Relaxed structures from a DFT study of interstitial N at the Si core of the basal 90° Shockley partial in SiC (P63mc)

They can include metastable forms and reference structures, such as a clean host or a free molecule. Learned potentials proposed many of the starting structures, and made any amorphous part.

The defect in the dipole's cell (C448NSi448, charge +2, net moment 1 μB), relaxed in r2SCAN:
897
Lattice="19.5304 -20.1947 -1.4829 17.7455 20.1947 1.5496 0 0 12.3107" pbc="T T T"
C 7.012 -2.978 -0.084
Si 5.333 -2.252 -0.101
C 19.098 -17.969 -0.02
Si 20.9 -17.344 -0.026
C 20.981 -15.45 -0.004
C 15.689 -15.422 0.001
Si 17.467 -14.797 0.003
Si 22.776 -14.827 -0.001
C 17.5 -12.905 0.019
C 22.814 -12.921 0.023
Si 15.74 -12.27 0.022
Si 21.043 -12.285 0.022
Si 26.389 -12.321 0.045
C 10.43 -10.413 0.027
C 15.739 -10.394 0.037
C 21.055 -10.388 0.038
Si 13.966 -9.775 0.037
Si 19.276 -9.757 0.041
Si 24.622 -9.752 0.046
C 8.65 -7.949 0.005
Si 10.423 -7.354 0.038
C 31.825 -5.33 0.041
Si 6.937 -4.85 -0.032
Si 28.194 -4.608 0.042
C 33.743 -2.816 0.013
C 28.186 -2.618 0.02
Si 31.983 -2.168 0.009
C 26.4 -10.402 0.05
C 13.945 -7.899 0.052
C 19.258 -7.859 0.057
C 24.622 -7.83 0.057
C 29.983 -7.846 0.059
Si 15.701 -7.256 0.059
Si 21.03 -7.227 0.059
Si 26.405 -7.19 0.058
C 10.416 -5.507 0.061
C 15.65 -5.374 0.08
C 20.982 -5.331 0.074
C 26.393 -5.257 0.067
Si 12.142 -4.818 0.082
Si 17.397 -4.726 0.081
Si 22.753 -4.687 0.074
C 12.086 -2.934 0.128
C 17.282 -2.833 0.1
C 22.652 -2.784 0.085
Si 15.482 -2.218 0.115
Si 20.804 -2.184 0.093
Si 26.24 -2.106 0.106
C 15.253 -0.334 0.142
C 20.578 -0.299 0.113
Si 18.76 0.328 0.112
Si 24.016 0.388 0.124
Si 10.321 -2.407 0.155
C 25.803 -0.249 0.221
Si 13.423 0.278 0.192
C 9.896 -0.574 0.45
C 8.308 -0.559 1.101
Si 7.891 -2.391 1.442
C 2.925 -0.317 1.421
C 29.593 -0.205 1.427
Si 4.757 0.293 1.37
C 4.934 2.183 1.434
Si 6.775 2.765 1.44
Si 18.248 -17.33 1.523
C 23.654 -15.472 1.534
C 18.326 -15.44 1.538
Si 14.837 -14.772 1.543
Si 20.111 -14.81 1.539
Si 7.769 -7.346 1.538
C 7.782 -5.493 1.521
C 4.436 -2.874 1.451
Si 2.713 -2.212 1.457
Si 34.677 -2.19 1.544
Si 29.213 -2.089 1.538
C 34.874 -0.293 1.519
Si 36.683 0.334 1.519
Si 31.436 0.399 1.495
C 31.589 2.279 1.535
Si 33.371 2.889 1.537
Si 28.181 3.032 1.542
C 6.817 4.674 1.495
Si 10.435 10.421 1.546
C 15.803 12.308 1.533
C 21.102 12.287 1.535
Si 17.588 12.932 1.53
Si 22.874 12.892 1.535
Si 12.251 12.958 1.535
C 17.647 14.825 1.511
C 22.91 14.766 1.513
Si 14.11 15.476 1.515
Si 19.438 15.453 1.505
C 19.554 17.351 1.475
Si 17.812 17.995 1.481
C 14.856 -12.893 1.557
C 20.151 -12.911 1.558
C 25.487 -12.948 1.577
Si 13.094 -12.266 1.56
Si 18.386 -12.279 1.561
Si 23.713 -12.297 1.567
C 13.09 -10.404 1.572
C 18.391 -10.391 1.576
C 23.727 -10.389 1.581
Si 11.315 -9.802 1.569
Si 16.617 -9.761 1.579
Si 21.945 -9.755 1.581
Si 27.294 -9.758 1.591
C 11.305 -7.944 1.578
C 16.593 -7.873 1.595
C 21.934 -7.848 1.596
C 27.301 -7.825 1.596
Si 13.057 -7.295 1.593
Si 18.357 -7.241 1.598
Si 23.712 -7.213 1.598
Si 29.088 -7.192 1.591
C 13.023 -5.424 1.617
C 18.303 -5.352 1.616
C 23.675 -5.308 1.612
C 29.103 -5.251 1.582
Si 9.545 -4.916 1.601
Si 14.756 -4.751 1.624
Si 20.061 -4.712 1.617
Si 25.455 -4.659 1.617
Si 30.935 -4.677 1.573
C 19.946 -2.818 1.63
C 25.369 -2.751 1.645
C 31.003 -2.766 1.552
Si 18.128 -2.2 1.638
Si 23.499 -2.159 1.638
C 10.507 2.083 1.646
C 15.933 2.202 1.641
C 21.246 2.236 1.626
C 26.441 2.38 1.61
Si 12.299 2.767 1.643
Si 17.69 2.842 1.627
Si 22.974 2.893 1.619
C 12.235 4.669 1.6
C 17.61 4.729 1.602
C 22.917 4.77 1.598
C 28.179 4.869 1.558
Si 8.625 5.282 1.56
Si 14.017 5.329 1.598
Si 19.369 5.374 1.597
Si 24.657 5.441 1.587
Si 29.952 5.46 1.554
C 8.635 7.214 1.554
C 13.992 7.236 1.575
C 19.337 7.263 1.577
C 24.643 7.305 1.575
C 29.954 7.322 1.569
Si 12.204 7.856 1.568
Si 17.555 7.883 1.574
Si 22.866 7.906 1.575
Si 28.181 7.929 1.57
C 12.211 9.77 1.551
C 17.552 9.773 1.556
C 22.858 9.773 1.561
Si 15.777 10.405 1.551
Si 21.089 10.403 1.554
Si 26.399 10.386 1.566
C 9.559 -3.087 1.665
C 14.655 -2.859 1.653
Si 12.868 -2.26 1.676
C 17.918 -0.315 1.65
C 23.236 -0.271 1.671
Si 16.099 0.31 1.67
Si 21.413 0.348 1.652
Si 26.551 0.551 1.747
C 12.575 -0.379 1.757
Si 10.702 0.184 1.889
Si 7.491 0.206 2.748
C 5.617 -0.359 2.88
Si 28.931 0.564 2.945
Si 6.937 -4.85 3.046
C 7.012 -2.978 2.994
Si 5.334 -2.252 2.977
C 32.233 -0.269 3.035
Si 2.07 0.322 2.971
C 7.682 2.104 2.969
C 2.235 2.213 2.991
Si 4.053 2.826 2.982
Si 5.928 5.329 3.035
C 20.291 14.81 3.048
Si 22.073 15.425 3.043
Si 16.785 15.463 3.048
C 16.898 17.363 3.027
C 19.095 -17.97 3.061
Si 20.899 -17.345 3.053
C 20.98 -15.451 3.074
C 15.686 -15.425 3.078
Si 17.464 -14.798 3.08
Si 22.775 -14.828 3.078
C 17.499 -12.907 3.096
C 22.814 -12.921 3.101
Si 15.738 -12.273 3.1
Si 21.043 -12.286 3.101
Si 26.389 -12.321 3.122
C 10.43 -10.414 3.105
C 15.738 -10.396 3.114
C 21.055 -10.389 3.117
C 26.401 -10.4 3.127
Si 13.966 -9.776 3.115
Si 19.276 -9.758 3.119
Si 24.621 -9.753 3.124
C 8.65 -7.95 3.083
C 13.945 -7.899 3.13
C 19.256 -7.861 3.135
C 24.62 -7.832 3.135
C 29.979 -7.836 3.13
Si 10.423 -7.354 3.116
Si 15.701 -7.257 3.137
Si 21.027 -7.231 3.137
Si 26.405 -7.192 3.137
C 10.416 -5.507 3.139
C 26.393 -5.266 3.147
C 31.82 -5.325 3.113
Si 28.191 -4.606 3.119
C 33.738 -2.815 3.086
C 28.185 -2.624 3.098
Si 31.975 -2.164 3.081
Si 34.042 0.35 3.056
C 34.204 2.239 3.073
C 28.997 2.39 3.079
Si 9.542 2.689 3.138
Si 30.78 2.953 3.077
C 9.525 4.623 3.117
C 14.932 4.709 3.142
C 20.271 4.744 3.138
C 25.547 4.835 3.124
C 30.808 4.816 3.091
Si 11.318 5.292 3.13
Si 16.703 5.356 3.136
Si 22.021 5.395 3.132
Si 27.3 5.478 3.101
C 11.31 7.215 3.108
C 16.67 7.253 3.115
C 21.994 7.275 3.115
C 27.295 7.33 3.107
Si 9.53 7.856 3.094
Si 14.883 7.87 3.111
Si 20.216 7.892 3.113
Si 25.519 7.922 3.111
C 9.538 9.779 3.083
C 14.885 9.77 3.093
C 20.208 9.772 3.096
C 25.512 9.777 3.105
Si 13.108 10.407 3.088
Si 18.438 10.407 3.091
Si 23.739 10.394 3.097
C 13.133 12.321 3.075
C 18.46 12.302 3.072
C 23.742 12.263 3.079
Si 14.926 12.939 3.07
Si 20.236 12.922 3.07
C 14.982 14.837 3.055
C 15.651 -5.374 3.158
C 20.977 -5.336 3.153
Si 12.142 -4.818 3.16
Si 17.398 -4.726 3.159
Si 22.744 -4.696 3.155
C 12.086 -2.934 3.206
C 17.285 -2.834 3.178
C 22.631 -2.796 3.172
Si 10.321 -2.407 3.232
Si 15.483 -2.218 3.192
Si 20.795 -2.187 3.172
Si 26.26 -2.109 3.181
C 15.252 -0.334 3.218
C 20.572 -0.301 3.179
Si 18.758 0.327 3.184
Si 24.047 0.395 3.21
C 13.241 2.169 3.193
C 18.6 2.219 3.167
C 23.869 2.272 3.161
Si 15.012 2.818 3.175
Si 20.345 2.862 3.158
Si 25.567 2.984 3.155
C 25.935 -0.221 3.299
Si 13.423 0.278 3.268
C 9.896 -0.574 3.528
C 8.309 -0.559 4.178
Si 4.757 0.293 4.448
C 4.437 -2.874 4.529
Si 7.891 -2.391 4.519
Si 2.714 -2.213 4.535
C 2.926 -0.317 4.499
C 29.623 -0.212 4.479
C 4.934 2.183 4.512
Si 6.776 2.765 4.517
C 17.997 19.892 4.541
Si 18.24 -17.332 4.602
C 23.654 -15.472 4.612
C 18.322 -15.442 4.616
Si 14.833 -14.774 4.62
Si 20.109 -14.811 4.617
C 14.856 -12.895 4.635
C 20.15 -12.912 4.636
Si 13.093 -12.269 4.638
Si 18.384 -12.281 4.639
Si 23.713 -12.297 4.645
Si 11.315 -9.803 4.647
Si 7.769 -7.347 4.616
C 7.782 -5.493 4.599
Si 30.935 -4.679 4.649
C 31.004 -2.771 4.627
Si 34.671 -2.19 4.621
Si 29.22 -2.088 4.608
C 34.86 -0.292 4.605
Si 36.677 0.334 4.601
Si 31.425 0.389 4.564
C 31.583 2.272 4.607
Si 33.365 2.886 4.613
Si 28.161 3.038 4.632
C 6.817 4.674 4.572
C 28.177 4.872 4.633
Si 8.624 5.281 4.638
Si 29.949 5.459 4.634
C 8.635 7.213 4.632
C 29.954 7.321 4.646
Si 12.204 7.857 4.645
Si 28.181 7.928 4.648
C 12.209 9.771 4.628
C 17.552 9.773 4.633
C 22.858 9.773 4.637
Si 10.433 10.425 4.621
Si 15.778 10.405 4.629
Si 21.089 10.403 4.632
Si 26.398 10.385 4.644
C 15.804 12.308 4.611
C 21.102 12.287 4.612
Si 17.588 12.932 4.608
Si 22.874 12.892 4.613
Si 12.249 12.961 4.609
C 17.648 14.825 4.59
C 22.91 14.766 4.591
Si 14.108 15.477 4.59
Si 19.439 15.453 4.583
C 19.554 17.351 4.554
Si 17.813 17.995 4.56
C 25.487 -12.948 4.654
C 13.089 -10.406 4.65
C 18.391 -10.392 4.655
C 23.727 -10.389 4.659
Si 16.617 -9.763 4.657
Si 21.945 -9.755 4.659
Si 27.294 -9.758 4.67
C 11.305 -7.945 4.656
C 16.593 -7.874 4.673
C 21.934 -7.848 4.674
C 27.301 -7.826 4.675
Si 13.057 -7.296 4.671
Si 18.357 -7.241 4.677
Si 23.711 -7.213 4.677
Si 29.088 -7.192 4.667
C 13.023 -5.424 4.695
C 18.304 -5.352 4.695
C 23.674 -5.308 4.691
C 29.103 -5.252 4.658
Si 9.545 -4.916 4.679
Si 14.756 -4.751 4.702
Si 20.062 -4.712 4.696
Si 25.454 -4.661 4.691
C 9.559 -3.087 4.743
C 14.655 -2.859 4.73
C 19.946 -2.817 4.713
C 25.365 -2.752 4.712
Si 18.127 -2.2 4.717
Si 23.495 -2.164 4.712
C 17.913 -0.315 4.723
C 23.217 -0.277 4.722
Si 16.098 0.31 4.745
Si 21.396 0.349 4.711
C 10.507 2.083 4.724
C 15.932 2.202 4.716
C 21.243 2.237 4.699
C 26.424 2.4 4.693
Si 12.3 2.767 4.72
Si 17.689 2.842 4.702
Si 22.971 2.896 4.694
C 12.235 4.669 4.678
C 17.61 4.729 4.678
C 22.917 4.771 4.672
Si 14.017 5.329 4.675
Si 19.369 5.374 4.672
Si 24.656 5.444 4.662
C 13.992 7.237 4.653
C 19.337 7.264 4.654
C 24.643 7.306 4.652
Si 17.555 7.883 4.651
Si 22.866 7.906 4.65
Si 12.869 -2.26 4.754
C 12.576 -0.378 4.835
Si 26.627 0.564 4.891
Si 10.703 0.185 4.967
Si 7.491 0.206 5.826
Si 28.792 0.552 5.947
C 5.617 -0.36 5.958
Si 2.071 0.322 6.047
C 7.682 2.104 6.046
C 19.095 -17.971 6.136
Si 20.899 -17.345 6.13
Si 6.937 -4.85 6.123
C 7.012 -2.978 6.072
Si 5.334 -2.252 6.055
C 32.186 -0.268 6.129
Si 34.017 0.349 6.143
C 2.236 2.213 6.069
C 29.006 2.389 6.142
Si 4.053 2.825 6.059
Si 30.767 2.948 6.148
Si 5.929 5.329 6.113
C 13.132 12.322 6.149
Si 14.925 12.939 6.147
Si 20.237 12.922 6.148
C 14.981 14.838 6.131
C 20.291 14.81 6.126
Si 22.073 15.425 6.121
Si 16.784 15.464 6.125
C 16.894 17.364 6.103
C 20.98 -15.451 6.151
C 15.679 -15.43 6.157
Si 17.46 -14.801 6.158
Si 22.775 -14.828 6.155
C 17.497 -12.909 6.175
C 22.814 -12.921 6.179
Si 15.736 -12.276 6.178
Si 21.043 -12.285 6.179
Si 26.389 -12.321 6.2
C 10.43 -10.417 6.183
C 15.737 -10.397 6.193
C 21.055 -10.388 6.195
C 26.4 -10.402 6.205
Si 13.966 -9.776 6.192
Si 19.277 -9.757 6.197
Si 24.622 -9.752 6.202
C 8.651 -7.951 6.161
C 13.945 -7.9 6.208
C 19.258 -7.859 6.213
C 24.621 -7.83 6.213
C 29.983 -7.846 6.202
Si 10.423 -7.354 6.194
Si 15.701 -7.256 6.215
Si 21.03 -7.226 6.216
Si 26.405 -7.19 6.217
C 10.415 -5.507 6.216
C 15.651 -5.373 6.236
C 20.983 -5.329 6.232
C 26.392 -5.259 6.226
C 31.822 -5.327 6.188
Si 12.142 -4.818 6.238
Si 17.397 -4.725 6.237
Si 22.753 -4.685 6.238
Si 28.19 -4.611 6.194
C 33.734 -2.813 6.163
C 28.177 -2.622 6.169
Si 31.969 -2.166 6.157
C 20.559 -0.298 6.247
C 18.595 2.22 6.241
C 34.191 2.237 6.153
C 23.852 2.279 6.245
Si 9.542 2.689 6.215
Si 20.336 2.865 6.232
Si 25.548 3.002 6.206
C 9.526 4.623 6.194
C 14.933 4.709 6.219
C 20.269 4.747 6.212
C 25.541 4.843 6.207
C 30.808 4.814 6.167
Si 11.318 5.292 6.207
Si 16.703 5.356 6.213
Si 22.017 5.403 6.205
Si 27.301 5.472 6.182
C 11.31 7.215 6.186
C 16.671 7.253 6.193
C 21.993 7.28 6.19
C 27.296 7.325 6.186
Si 9.53 7.856 6.171
Si 14.883 7.87 6.189
Si 20.215 7.893 6.189
Si 25.519 7.918 6.191
C 9.538 9.779 6.159
C 14.885 9.77 6.17
C 20.208 9.773 6.173
C 25.512 9.774 6.184
Si 13.108 10.408 6.164
Si 18.438 10.407 6.169
Si 23.739 10.392 6.175
C 18.46 12.302 6.15
C 23.742 12.262 6.157
C 12.086 -2.934 6.284
C 17.283 -2.832 6.256
C 22.651 -2.782 6.264
Si 10.322 -2.407 6.31
Si 15.482 -2.218 6.27
Si 20.8 -2.181 6.253
Si 26.238 -2.11 6.251
C 15.253 -0.333 6.296
C 25.762 -0.251 6.3
Si 13.423 0.278 6.346
Si 18.751 0.328 6.255
Si 23.957 0.387 6.28
C 13.242 2.169 6.271
Si 15.013 2.818 6.252
C 9.896 -0.574 6.605
C 8.309 -0.559 7.256
Si 4.757 0.293 7.525
C 4.437 -2.874 7.606
Si 7.891 -2.391 7.597
Si 2.714 -2.213 7.612
C 2.926 -0.318 7.576
C 29.438 -0.2 7.591
C 4.934 2.183 7.589
Si 6.776 2.765 7.595
C 6.817 4.674 7.65
C 19.553 17.351 7.631
Si 17.812 17.995 7.636
C 17.999 19.891 7.617
Si 18.241 -17.333 7.676
C 23.654 -15.472 7.69
C 18.323 -15.442 7.692
Si 14.826 -14.783 7.699
Si 20.109 -14.811 7.693
C 14.852 -12.901 7.714
C 20.15 -12.912 7.713
C 25.487 -12.948 7.732
Si 13.092 -12.269 7.715
Si 18.384 -12.28 7.716
Si 23.713 -12.297 7.723
C 13.089 -10.406 7.727
C 18.391 -10.392 7.732
C 23.728 -10.389 7.737
Si 11.315 -9.804 7.724
Si 16.617 -9.762 7.733
Si 21.947 -9.752 7.737
Si 27.294 -9.76 7.746
C 11.305 -7.945 7.733
Si 7.769 -7.347 7.694
Si 13.057 -7.296 7.748
Si 29.094 -7.207 7.737
C 7.782 -5.493 7.677
C 29.116 -5.283 7.72
Si 30.936 -4.682 7.723
C 31.004 -2.765 7.697
Si 34.671 -2.19 7.697
Si 29.212 -2.112 7.688
C 34.865 -0.294 7.674
Si 36.678 0.333 7.674
Si 31.347 0.393 7.652
C 31.558 2.269 7.688
C 26.442 2.402 7.748
Si 33.35 2.88 7.693
Si 28.181 3.014 7.696
C 22.906 4.789 7.745
C 28.177 4.854 7.714
Si 8.625 5.282 7.715
Si 19.37 5.374 7.75
Si 24.655 5.437 7.75
Si 29.947 5.451 7.711
C 8.635 7.214 7.709
C 13.993 7.236 7.73
C 19.338 7.264 7.732
C 24.643 7.302 7.734
C 29.953 7.315 7.724
Si 12.205 7.856 7.723
Si 17.556 7.883 7.729
Si 22.866 7.903 7.73
Si 28.18 7.925 7.727
C 12.211 9.769 7.705
C 17.552 9.773 7.711
C 22.858 9.771 7.716
Si 10.435 10.421 7.696
Si 15.778 10.405 7.706
Si 21.089 10.402 7.71
Si 26.399 10.384 7.722
C 15.803 12.308 7.689
C 21.102 12.287 7.69
Si 17.588 12.932 7.685
Si 22.874 12.891 7.691
Si 12.25 12.959 7.685
C 17.647 14.825 7.667
C 22.911 14.766 7.668
Si 14.107 15.478 7.666
Si 19.438 15.453 7.66
C 16.594 -7.873 7.75
C 21.939 -7.842 7.752
C 27.303 -7.831 7.75
Si 18.358 -7.239 7.754
Si 23.719 -7.206 7.755
C 13.023 -5.424 7.772
C 18.304 -5.35 7.772
C 23.689 -5.293 7.771
Si 9.545 -4.916 7.757
Si 14.756 -4.751 7.779
Si 20.062 -4.709 7.774
Si 25.475 -4.641 7.782
C 9.559 -3.087 7.82
C 14.655 -2.859 7.808
C 19.944 -2.813 7.789
C 25.428 -2.704 7.836
Si 12.869 -2.26 7.832
Si 18.127 -2.197 7.795
Si 23.512 -2.127 7.816
C 17.917 -0.312 7.804
C 23.148 -0.248 7.814
Si 16.099 0.311 7.824
Si 21.361 0.354 7.788
Si 26.319 0.611 7.773
C 10.508 2.083 7.802
C 15.933 2.203 7.795
C 21.223 2.245 7.774
Si 12.3 2.767 7.798
Si 17.69 2.842 7.78
Si 22.943 2.925 7.768
C 12.235 4.669 7.755
C 17.611 4.729 7.756
Si 14.017 5.329 7.753
C 12.577 -0.378 7.913
Si 10.703 0.185 8.045
Si 7.491 0.206 8.904
C 5.617 -0.36 9.035
C 7.012 -2.978 9.149
Si 5.334 -2.253 9.132
N 25.494 0.132 9.142
Si 2.07 0.322 9.124
C 7.682 2.104 9.124
C 2.235 2.213 9.146
Si 4.053 2.825 9.137
C 19.095 -17.97 9.212
Si 20.899 -17.345 9.207
C 20.98 -15.451 9.228
C 15.685 -15.427 9.233
Si 17.463 -14.799 9.234
Si 22.775 -14.827 9.232
C 8.651 -7.95 9.239
Si 6.937 -4.85 9.201
C 33.736 -2.815 9.24
Si 31.972 -2.167 9.234
C 32.203 -0.27 9.178
Si 34.022 0.347 9.204
Si 28.77 0.485 9.179
C 34.194 2.235 9.225
C 28.956 2.339 9.242
Si 30.745 2.923 9.236
C 30.794 4.796 9.248
Si 5.929 5.329 9.19
Si 9.531 7.856 9.248
C 9.54 9.779 9.237
C 14.884 9.77 9.248
Si 13.108 10.407 9.242
Si 18.438 10.407 9.247
C 13.132 12.321 9.227
C 18.459 12.302 9.227
C 23.742 12.262 9.235
Si 14.925 12.939 9.224
Si 20.236 12.921 9.225
C 14.98 14.839 9.208
C 20.291 14.81 9.204
Si 22.073 15.425 9.198
Si 16.783 15.464 9.202
C 16.893 17.363 9.18
C 17.498 -12.907 9.251
C 22.814 -12.921 9.256
Si 15.738 -12.273 9.253
Si 21.043 -12.284 9.255
Si 26.389 -12.321 9.278
C 10.43 -10.416 9.26
C 15.738 -10.395 9.268
C 21.056 -10.387 9.272
C 26.401 -10.402 9.283
Si 13.966 -9.776 9.269
Si 19.277 -9.756 9.274
Si 24.623 -9.752 9.279
C 13.945 -7.899 9.285
C 19.259 -7.858 9.29
C 24.624 -7.831 9.291
C 29.981 -7.843 9.285
Si 10.423 -7.354 9.271
Si 15.701 -7.256 9.292
Si 21.031 -7.226 9.293
Si 26.41 -7.195 9.293
C 10.415 -5.507 9.294
C 15.651 -5.373 9.313
C 20.982 -5.329 9.308
C 26.414 -5.269 9.303
C 31.821 -5.327 9.266
Si 12.142 -4.817 9.315
Si 17.398 -4.725 9.315
Si 22.751 -4.684 9.311
Si 28.244 -4.668 9.276
C 17.284 -2.832 9.334
C 22.637 -2.785 9.33
C 28.308 -2.764 9.261
Si 15.483 -2.217 9.348
Si 20.796 -2.178 9.329
C 20.56 -0.292 9.342
Si 18.752 0.33 9.343
C 13.242 2.169 9.349
C 18.594 2.221 9.324
C 23.796 2.341 9.318
Si 9.542 2.689 9.293
Si 15.013 2.818 9.33
Si 20.336 2.866 9.316
Si 25.549 2.941 9.33
C 9.526 4.623 9.272
C 14.933 4.709 9.297
C 20.268 4.748 9.294
C 25.545 4.808 9.287
Si 11.318 5.291 9.285
Si 16.704 5.356 9.292
Si 22.016 5.402 9.29
Si 27.296 5.464 9.258
C 11.311 7.215 9.264
C 16.671 7.253 9.271
C 21.993 7.279 9.272
C 27.294 7.321 9.262
Si 14.884 7.87 9.267
Si 20.214 7.893 9.269
Si 25.52 7.919 9.268
C 20.208 9.773 9.251
C 25.513 9.775 9.261
Si 23.739 10.391 9.253
C 12.086 -2.934 9.361
Si 10.321 -2.407 9.387
Si 26.494 -2.19 9.358
C 15.255 -0.333 9.374
Si 13.424 0.278 9.424
Si 23.862 0.49 9.358
C 26.834 -0.323 9.569
C 9.896 -0.574 9.683
C 8.309 -0.559 10.334
Si 4.757 0.293 10.603
C 4.437 -2.874 10.683
Si 7.891 -2.391 10.675
Si 2.714 -2.213 10.689
C 2.926 -0.317 10.653
C 34.86 -0.293 10.749
C 29.622 -0.225 10.664
Si 31.414 0.38 10.719
C 4.934 2.183 10.667
Si 6.776 2.765 10.672
C 6.817 4.674 10.727
C 17.646 14.825 10.744
C 22.91 14.766 10.746
Si 14.107 15.477 10.744
Si 19.438 15.453 10.738
C 19.553 17.351 10.708
Si 17.811 17.995 10.714
C 17.997 19.891 10.693
Si 18.245 -17.331 10.755
C 23.654 -15.472 10.767
C 18.325 -15.44 10.77
Si 14.842 -14.765 10.775
Si 20.111 -14.81 10.771
C 14.86 -12.889 10.791
C 20.151 -12.911 10.79
C 25.487 -12.948 10.81
Si 13.095 -12.267 10.792
Si 18.385 -12.279 10.793
Si 23.713 -12.297 10.8
C 13.09 -10.405 10.805
C 18.391 -10.391 10.809
C 23.728 -10.389 10.814
Si 11.315 -9.803 10.801
Si 16.617 -9.762 10.811
Si 21.947 -9.752 10.814
Si 27.295 -9.76 10.825
C 11.305 -7.944 10.81
C 16.594 -7.873 10.828
C 21.938 -7.844 10.829
C 27.304 -7.83 10.831
Si 7.769 -7.346 10.771
Si 13.057 -7.295 10.825
Si 18.358 -7.239 10.831
Si 23.717 -7.208 10.831
Si 29.095 -7.206 10.832
C 7.782 -5.493 10.754
C 13.023 -5.423 10.85
C 18.304 -5.351 10.849
C 23.686 -5.298 10.842
C 29.12 -5.283 10.831
Si 9.545 -4.916 10.834
Si 30.945 -4.689 10.811
Si 25.469 -4.646 10.839
C 31.029 -2.782 10.796
C 25.412 -2.713 10.842
Si 34.671 -2.191 10.775
Si 23.517 -2.141 10.849
Si 29.256 -2.114 10.782
Si 36.677 0.334 10.75
C 31.579 2.268 10.764
Si 33.36 2.883 10.765
Si 28.168 3.033 10.797
C 12.235 4.669 10.833
C 17.61 4.729 10.835
C 22.908 4.79 10.839
C 28.177 4.868 10.792
Si 8.625 5.282 10.793
Si 14.017 5.329 10.831
Si 19.37 5.374 10.831
Si 24.657 5.437 10.821
Si 29.949 5.456 10.79
C 8.636 7.214 10.787
C 13.992 7.236 10.808
C 19.338 7.264 10.811
C 24.644 7.301 10.808
C 29.953 7.319 10.801
Si 12.204 7.856 10.801
Si 17.555 7.883 10.807
Si 22.866 7.903 10.809
Si 28.18 7.925 10.802
C 12.21 9.77 10.783
C 17.551 9.773 10.789
C 22.858 9.771 10.794
Si 10.434 10.422 10.776
Si 15.777 10.406 10.784
Si 21.089 10.403 10.787
Si 26.399 10.385 10.799
C 15.803 12.309 10.766
C 21.102 12.287 10.768
Si 17.587 12.932 10.763
Si 22.874 12.891 10.769
Si 12.249 12.959 10.764
Si 14.756 -4.751 10.857
Si 20.062 -4.709 10.85
C 9.559 -3.087 10.898
C 14.655 -2.859 10.886
C 19.944 -2.814 10.867
Si 12.868 -2.26 10.909
Si 18.127 -2.198 10.873
C 17.917 -0.313 10.887
C 23.207 -0.26 10.893
Si 16.099 0.311 10.905
Si 21.386 0.353 10.886
C 10.507 2.083 10.879
C 15.933 2.203 10.874
C 21.23 2.242 10.862
C 26.441 2.355 10.869
Si 12.3 2.767 10.876
Si 17.69 2.842 10.861
Si 22.948 2.924 10.864
C 12.576 -0.378 10.99
Si 10.703 0.185 11.122
Si 26.812 0.575 11.26
Si 7.491 0.206 11.982
C 5.617 -0.359 12.113
Si 2.07 0.322 12.201
Si 28.901 0.581 12.186
C 7.682 2.104 12.201
C 2.235 2.213 12.223
Si 4.053 2.826 12.214
C 32.22 -0.271 12.271
Si 34.036 0.35 12.291
C 34.198 2.238 12.304
C 29.046 2.425 12.315
Si 30.792 2.969 12.309
C 9.526 4.623 12.35
C 30.821 4.829 12.324
Si 5.929 5.329 12.268
Si 27.299 5.474 12.336
C 11.311 7.215 12.341
C 16.671 7.253 12.349
C 27.295 7.327 12.341
Si 9.531 7.856 12.327
Si 14.883 7.87 12.344
Si 20.214 7.894 12.347
Si 25.519 7.92 12.344
C 9.54 9.779 12.316
C 14.884 9.77 12.326
C 20.208 9.773 12.329
C 25.512 9.775 12.338
Si 13.108 10.408 12.32
Si 18.438 10.407 12.324
Si 23.738 10.392 12.33
C 13.131 12.322 12.306
C 18.459 12.302 12.305
C 23.742 12.262 12.312
Si 14.925 12.939 12.303
Si 20.236 12.922 12.303
C 14.98 14.838 12.286
C 20.291 14.81 12.281
Si 22.073 15.425 12.276
Si 16.783 15.464 12.28
C 16.894 17.364 12.258
C 13.242 2.169 12.427
C 18.598 2.219 12.404
C 23.858 2.275 12.392
Si 9.542 2.689 12.371
Si 15.013 2.818 12.408
Si 20.34 2.863 12.398
Si 25.558 2.981 12.383
C 14.933 4.709 12.375
C 20.27 4.746 12.374
C 25.545 4.831 12.362
Si 11.318 5.291 12.363
Si 16.703 5.356 12.37
Si 22.017 5.403 12.373
C 21.993 7.28 12.352
C 17.998 19.892 13.769
